When Rh$_2$PtZn (I-4m2, #119) is calculated with DFT (r2SCAN), the nearest neighbours (Rh–Pt) is 2.70 Å, the nearest neighbours (Rh–Rh) is 2.70 Å and the nearest neighbours (Rh–Zn) is 2.70 Å.

When phosphorus (C2/m, #12) is calculated with r²SCAN+rVV10, the nearest neighbours (P–P) is 2.19 Å.

We ran DFT (r2SCAN) on EuMgZnAs$_2$ (P3m1, #156) and found that its nearest neighbours (Zn–As) is 2.60 Å, its nearest neighbours (Mg–As) is 2.61 Å and its nearest neighbours (Eu–As) is 3.08 Å.

When PrNi2 (Fd-3m) is calculated with DFT (r2SCAN), the nearest neighbours (Ni–Ni) is 2.58 Å and the nearest neighbours (Pr–Ni) is 3.03 Å.